Relaxed structures from a DFT study of atomic H adsorbed on Mo(321) precovered with 7.2 Br per nm²

They can include metastable forms and reference structures, such as a clean host or a free molecule. Learned potentials proposed many of the starting structures, and made any amorphous part.

A slab (Br8HMo66), relaxed in rev-vdW-DF2 with the first 30 atoms held:
75
Lattice="9.9571 0 0 -1.9914 11.1768 0 0 0 25" pbc="T T F"
Mo 0 0 6
Mo 7.966 1.863 6
Mo 5.974 3.726 6
Mo 3.983 5.588 6
Mo 1.991 7.451 6
Mo 0 9.314 6
Mo 2.987 0.532 6.841
Mo 0.996 2.395 6.841
Mo 8.961 4.258 6.841
Mo 6.97 6.121 6.841
Mo 4.978 7.983 6.841
Mo 2.987 9.846 6.841
Mo 5.974 1.065 7.683
Mo 3.983 2.927 7.683
Mo 1.991 4.79 7.683
Mo 0 6.653 7.683
Mo 7.966 8.516 7.683
Mo 5.974 10.379 7.683
Mo 8.961 1.597 8.525
Mo 6.97 3.46 8.525
Mo 4.978 5.322 8.525
Mo 2.987 7.185 8.525
Mo 0.996 9.048 8.525
Mo -0.996 10.911 8.525
Mo 3.983 0.266 9.366
Mo 1.991 2.129 9.366
Mo 0 3.992 9.366
Mo 7.966 5.854 9.366
Mo 5.974 7.717 9.366
Mo 3.983 9.58 9.366
Mo 6.988 0.791 10.207
Mo 4.999 2.662 10.225
Mo 3.008 4.525 10.201
Mo 1.018 6.382 10.227
Mo -0.974 8.247 10.216
Mo 6.99 10.121 10.23
Mo 6.009 5.048 11.04
Mo 2.016 8.767 11.039
Mo 0.037 1.324 11.067
Mo 8.016 3.162 11.05
Mo 4.021 6.901 11.064
Mo 0.036 10.633 11.082
Mo 3.015 1.864 11.859
Mo 1.039 3.705 11.917
Mo -0.993 5.585 11.86
Mo 6.993 7.446 11.903
Mo 4.985 9.313 11.858
Mo 3.004 11.167 11.92
Mo 6.018 2.375 12.718
Mo 4.039 4.201 12.745
Mo 1.998 6.065 12.727
Mo 7.985 9.791 12.712
Mo 7.958 0.46 12.797
Mo -0.025 7.919 12.805
Mo 7.037 4.788 13.445
Mo 9.013 3.036 13.482
Mo 4.963 6.705 13.484
Mo 3.01 8.505 13.516
Mo 1.007 10.39 13.489
Mo 0.991 1.054 13.585
H 1.156 8.608 14.243
Mo 3.914 1.601 14.288
Mo 2.059 3.466 14.322
Mo 7.973 7.182 14.301
Mo 5.881 8.983 14.329
Mo 3.983 10.897 14.313
Mo -0.012 5.259 14.372
Br 8.899 1.216 15.29
Br 4.244 4.976 15.36
Br 2.246 0.154 15.86
Br 7.738 5.186 16.044
Br 3.81 8.893 16.1
Br 5.592 1.426 16.295
Br 7.534 8.759 16.338
Br 1.088 4.32 16.576

A slab (Br8HMo66), relaxed in rev-vdW-DF2 with the first 30 atoms held:
75
Lattice="9.9571 0 0 -1.9914 11.1768 0 0 0 25" pbc="T T F"
Mo 0 0 6
Mo 7.966 1.863 6
Mo 5.974 3.726 6
Mo 3.983 5.588 6
Mo 1.991 7.451 6
Mo 0 9.314 6
Mo 2.987 0.532 6.841
Mo 0.996 2.395 6.841
Mo 8.961 4.258 6.841
Mo 6.97 6.121 6.841
Mo 4.978 7.983 6.841
Mo 2.987 9.846 6.841
Mo 5.974 1.065 7.683
Mo 3.983 2.927 7.683
Mo 1.991 4.79 7.683
Mo 0 6.653 7.683
Mo 7.966 8.516 7.683
Mo 5.974 10.379 7.683
Mo 8.961 1.597 8.525
Mo 6.97 3.46 8.525
Mo 4.978 5.322 8.525
Mo 2.987 7.185 8.525
Mo 0.996 9.048 8.525
Mo -0.996 10.911 8.525
Mo 3.983 0.266 9.366
Mo 1.991 2.129 9.366
Mo 0 3.992 9.366
Mo 7.966 5.854 9.366
Mo 5.974 7.717 9.366
Mo 3.983 9.58 9.366
Mo 6.986 0.798 10.205
Mo 5.001 2.667 10.228
Mo 3.012 4.523 10.206
Mo 1.013 6.384 10.233
Mo -0.974 8.252 10.209
Mo 6.986 10.123 10.223
Mo 2.014 8.761 11.037
Mo 0.029 1.323 11.068
Mo 8.019 3.174 11.055
Mo 6.019 5.048 11.072
Mo 4.021 6.894 11.064
Mo 0.032 10.628 11.072
Mo 3.011 1.852 11.838
Mo 4.977 9.321 11.842
Mo 1.032 3.703 11.912
Mo -0.969 5.606 11.868
Mo 6.99 7.447 11.897
Mo 3 11.162 11.916
Mo 6 2.353 12.711
Mo 2.018 6.062 12.731
Mo 7.973 9.782 12.701
Mo 7.956 0.472 12.791
Mo 4.009 4.187 12.786
Mo -0.028 7.92 12.808
Mo 8.974 3.098 13.496
Mo 7.009 4.775 13.47
Mo 5.003 6.755 13.489
Mo 3.012 8.491 13.511
Mo 0.99 10.391 13.481
Mo 0.987 1.031 13.57
H 1.153 8.609 14.239
Mo 3.906 1.58 14.293
Mo 2.051 3.37 14.274
Mo 5.871 9.013 14.306
Mo 3.979 10.887 14.31
Mo -0.02 5.292 14.402
Mo 8.002 7.192 14.351
Br 8.886 1.263 15.275
Br 5.054 4.906 15.293
Br 2.228 0.128 15.863
Br 3.789 8.86 16.09
Br 5.564 1.378 16.318
Br 7.512 8.934 16.285
Br 1.664 4.652 16.413
Br 8.431 5.705 16.489

A slab (Br8HMo66), relaxed in rev-vdW-DF2 with the first 30 atoms held:
75
Lattice="9.9571 0 0 -1.9914 11.1768 0 0 0 25" pbc="T T F"
Mo 0 0 6
Mo 7.966 1.863 6
Mo 5.974 3.726 6
Mo 3.983 5.588 6
Mo 1.991 7.451 6
Mo 0 9.314 6
Mo 2.987 0.532 6.841
Mo 0.996 2.395 6.841
Mo 8.961 4.258 6.841
Mo 6.97 6.121 6.841
Mo 4.978 7.983 6.841
Mo 2.987 9.846 6.841
Mo 5.974 1.065 7.683
Mo 3.983 2.927 7.683
Mo 1.991 4.79 7.683
Mo 0 6.653 7.683
Mo 7.966 8.516 7.683
Mo 5.974 10.379 7.683
Mo 8.961 1.597 8.525
Mo 6.97 3.46 8.525
Mo 4.978 5.322 8.525
Mo 2.987 7.185 8.525
Mo 0.996 9.048 8.525
Mo -0.996 10.911 8.525
Mo 3.983 0.266 9.366
Mo 1.991 2.129 9.366
Mo 0 3.992 9.366
Mo 7.966 5.854 9.366
Mo 5.974 7.717 9.366
Mo 3.983 9.58 9.366
Mo 6.982 0.816 10.22
Mo 5 2.658 10.22
Mo 3.017 4.534 10.211
Mo 1.005 6.4 10.228
Mo -0.977 8.253 10.211
Mo 6.992 10.132 10.211
Mo 0.038 1.313 11.059
Mo 8.003 3.182 11.074
Mo 6.019 5.035 11.052
Mo 4.008 6.914 11.055
Mo 2.024 8.757 11.104
Mo 0.05 10.627 11.056
Mo 4.992 9.304 11.816
Mo 3.033 1.882 11.875
Mo 1.003 3.715 11.86
Mo -0.987 5.624 11.884
Mo 7.007 7.47 11.855
Mo 3.015 11.17 11.921
Mo 3.974 4.168 12.738
Mo 2 6.006 12.748
Mo 7.958 9.76 12.728
Mo 7.999 0.454 12.767
Mo 6 2.338 12.794
Mo -0.034 7.928 12.824
Mo 5.014 6.671 13.422
Mo 1.031 1.059 13.464
Mo 9.015 3.045 13.473
Mo 6.942 4.895 13.492
Mo 0.967 10.541 13.487
Mo 2.985 8.537 13.598
Mo 2.014 3.417 14.316
Mo -0.042 5.231 14.324
Mo 5.946 9.034 14.271
Mo 4.014 10.722 14.278
Mo 3.978 1.591 14.437
Mo 7.92 7.122 14.44
Br 9.067 1.132 15.292
Br 0.777 8.783 15.318
Br 6.186 3.279 15.377
Br 3.292 6.503 15.352
H 1.024 4.366 15.547
Br 5.215 0.163 16.569
Br 2.792 2.595 16.587
Br -1.027 5.893 16.572
Br 6.846 8.56 16.554

A slab (Br8HMo66), relaxed in rev-vdW-DF2 with the first 30 atoms held:
75
Lattice="9.9571 0 0 -1.9914 11.1768 0 0 0 25" pbc="T T F"
Mo 0 0 6
Mo 7.966 1.863 6
Mo 5.974 3.726 6
Mo 3.983 5.588 6
Mo 1.991 7.451 6
Mo 0 9.314 6
Mo 2.987 0.532 6.841
Mo 0.996 2.395 6.841
Mo 8.961 4.258 6.841
Mo 6.97 6.121 6.841
Mo 4.978 7.983 6.841
Mo 2.987 9.846 6.841
Mo 5.974 1.065 7.683
Mo 3.983 2.927 7.683
Mo 1.991 4.79 7.683
Mo 0 6.653 7.683
Mo 7.966 8.516 7.683
Mo 5.974 10.379 7.683
Mo 8.961 1.597 8.525
Mo 6.97 3.46 8.525
Mo 4.978 5.322 8.525
Mo 2.987 7.185 8.525
Mo 0.996 9.048 8.525
Mo -0.996 10.911 8.525
Mo 3.983 0.266 9.366
Mo 1.991 2.129 9.366
Mo 0 3.992 9.366
Mo 7.966 5.854 9.366
Mo 5.974 7.717 9.366
Mo 3.983 9.58 9.366
Mo 6.993 0.792 10.207
Mo 4.994 2.66 10.229
Mo 3.007 4.532 10.202
Mo 1.009 6.405 10.224
Mo -0.976 8.253 10.207
Mo 6.989 10.116 10.238
Mo 5.998 5.035 11.016
Mo 0.041 1.318 11.075
Mo 8.003 3.17 11.058
Mo 4.016 6.904 11.066
Mo 2.023 8.782 11.079
Mo 0.045 10.623 11.06
Mo 8.958 5.599 11.838
Mo 3.002 1.885 11.86
Mo 1.012 3.723 11.896
Mo 6.995 7.431 11.899
Mo 4.997 9.305 11.873
Mo 3.009 11.17 11.901
Mo 5.99 2.372 12.723
Mo 2.003 6.059 12.699
Mo 7.982 9.79 12.731
Mo 7.966 0.466 12.795
Mo 3.966 4.197 12.786
Mo -0.004 7.925 12.808
Mo 4.997 6.608 13.441
Mo 1.026 1.05 13.472
Mo 8.987 3.044 13.479
Mo 6.977 4.784 13.484
Mo 1.019 10.54 13.493
Mo 3.008 8.498 13.604
Mo 2.005 3.498 14.343
Mo -0.064 5.275 14.315
Mo 7.953 7.151 14.303
Mo 5.878 8.995 14.32
Mo 3.995 10.915 14.323
Mo 3.967 1.589 14.386
Br 9.015 1.212 15.278
Br 0.959 8.716 15.289
H 5.102 10.098 15.565
Br 4.222 7.329 15.803
Br 7.719 5.11 16.05
Br 7.593 8.777 16.305
Br 5.634 1.194 16.386
Br 2.36 1.894 16.427
Br 1.473 5.139 16.361
